H2FSi–OSiF3 species
functional: CCSD(T) at the basis limit
reaction energy with an F atom: -0.572 eV